First-principles data

Mg2Ga6Ge [Immm]; r2SCAN meta-GGA; Ga 4s electron count per atom (filled states) 1.3; centre of gravity of the occupied Ga 4s states with respect to the Fermi energy -5.67 eV; Ga 4p electron count per atom (filled states) 2.1; centre of gravity of the occupied Ga 4p states with respect to the Fermi energy -4.18 eV; Ge 4s electron count per atom (filled states) 1.6; centre of gravity of the occupied Ge 4s states with respect to the Fermi energy -7.94 eV
Cu2(SeH)Se [C2/m]; r2SCAN+rVV10; EFG V_zz (H) 1.64 ×10²¹ V/m²; EFG asymmetry (H) 0.02; magnitude of C_Q(H) 0.113 MHz; highest H NQR frequency 0.086 MHz
FrAl5S8 [C2/m]; r2SCAN meta-GGA; EFG V_zz (Fr) 18.0 ×10²¹ V/m²; EFG asymmetry (Fr) 0.87
Ba2Sr6MnTi7O24 [Cmm2]; r2SCAN+U; E_f -3.33 eV atom⁻¹
Cs5AuP2 [P63/mmc]; r2SCAN+rVV10; basal-plane hole effective mass 1.7 mₑ; m_h* (∥ c) 0.83 mₑ
CsCd4Sb3 [P4/mmm]; r2SCAN+rVV10; reflectance (λ = 450 nm) 52 %; reflectance (λ = 550 nm) 49 %; reflectance (λ = 633 nm) 47 %; reflectance (λ = 650 nm) 47 %
Ge7Si9 [Pm]; r2SCAN meta-GGA; C46 0.1 GPa
CrWF6 [R-3]; r2SCAN+U; shear modulus μ 25.4 GPa; tensile modulus 60.4 GPa; Poisson's coefficient ν 0.19; mass per unit volume 5.62 g cm⁻³; modulus of hydrostatic compression 29.4 GPa; A^U 7.7
TaVB3 [Cmcm]; r2SCAN meta-GGA; density of states at the Fermi level with spin-orbit coupling 0.35 per eV per atom; E_coh (SOC) 6.95 eV atom⁻¹
Ca2CuAu4Si3 [P-4m2]; r2SCAN meta-GGA; spectral width of the indefinite-permittivity range 0.00 eV; mean imaginary part of the interband dielectric function from 800 to 2500 nm 28
LaZnGa4 [P6/mmm]; r2SCAN meta-GGA; 5d-projected local density of states at the Fermi level per eV per lanthanum atom 0.55; 4f-projected local density of states at the Fermi level per eV per lanthanum atom 0.063; 3d-projected local density of states at the Fermi level per eV per zinc atom 0.012; 4s-projected local density of states at the Fermi level per eV per gallium atom 0.055; 4p-projected local density of states at the Fermi level per eV per gallium atom 0.23
CaMgPd4Sn2 [R-3m]; r2SCAN meta-GGA; mean atomic volume 18.3 Å³/atom
C10H10B2N4 [P21/m]; r2SCAN+rVV10; shortest C–H bond length 1.06 Å; shortest H–B bond length 1.20 Å; NN C–C separation 1.21 Å; shortest C–N bond length 1.33 Å
Li2PtSb [F-43m]; r2SCAN meta-GGA; C11 106 GPa; C12 80.3 GPa; C44 63.6 GPa
B20 OsSi; r2SCAN meta-GGA; compression modulus 224 GPa
K3(B12H12)I [R-3m]; r2SCAN meta-GGA; energy separation between the two highest valence bands 0.00 eV
Cs3NaIrO4 [C2/c]; r2SCAN meta-GGA; magnetic moment per atom 0.00 μ_B/atom
CsLiTl2Cl8 [R32]; r2SCAN+rVV10; energy separation between the two highest valence bands 0.00 eV
Li6CuB4O10 [P-1]; r2SCAN meta-GGA; C11 77.0 GPa; C12 42.0 GPa; C13 47.5 GPa; C22 172 GPa; C23 35.8 GPa; C33 233 GPa
Ba5P2O2 [Fmmm]; r2SCAN+rVV10; electron effective mass along c 0.36 mₑ; electron effective mass along a 0.47 mₑ; conduction-band effective mass along b 0.53 mₑ
K2La2PaSe6 [C2/m]; r2SCAN+rVV10; mean atomic volume 33.8 Å³/atom
ScPuCl6 [C2/m]; r2SCAN+rVV10; in-plane conduction-band effective mass 6.2 mₑ; electron effective mass for density of states calculations 10 mₑ; effective density of states at the conduction band edge at 300 K 8.1e+20 cm⁻³; separation between the lowest conduction band and the next one of the same spin 0.00 eV; energy distance to the bottom of the conduction band of opposite spin 0.99 eV; valence-band density-of-states effective mass 20 mₑ
Ti4C2SbSe [P-6m2]; r2SCAN meta-GGA; computed bandgap energy 0.00 eV
Sc6Co5Pd [Cmmm]; r2SCAN meta-GGA; ⟨q_Bader⟩(Sc) 1.45 e; ⟨q_Bader⟩(Co) -1.40 e; ⟨q_Bader⟩(Pd) -1.75 e